* tetragonal La2Si (I4/mcm): DFT-r2SCAN formation energy -0.5 eV/atom
* beta-magnesium pyrovanadate: DFT-r2SCAN formation energy -2.8 eV/atom [measured: formation enthalpy = -2835.9 kJ/mol (triclinic, 298 K)]
* tetragonal RbGe4BSe10 (I-4): r²SCAN+rVV10 formation energy -0.4 eV/atom
* tetragonal Ta3Au4 (P4/nmm): DFT-r2SCAN formation energy -0.1 eV/atom
* orthorhombic Mg11Hg4GeTe16 (Pmm2): HSEsol formation energy -0.7 eV/atom
* orthorhombic Fe3Ga2Al (Imma): DFT-r2SCAN formation energy -0.1 eV/atom
* rhombohedral ordered RuTe0.5S1.5 (R3): r²SCAN+rVV10 formation energy -0.6 eV/atom
* orthorhombic Ca5Pd7O12 (Pmma): r²SCANh formation energy -1.7 eV/atom
* tetragonal Ti2CoNiSb2 (P-4m2): DFT-r2SCAN formation energy -0.6 eV/atom
* tetragonal ZrGeTe (P4/nmm): DFT-r2SCAN formation energy -0.9 eV/atom
* Cu16Al16SnTe15S16 (P1): B3LYP formation energy -0.8 eV/atom
* triclinic Zr5Ge4 (P1): DFT-r2SCAN formation energy -0.8 eV/atom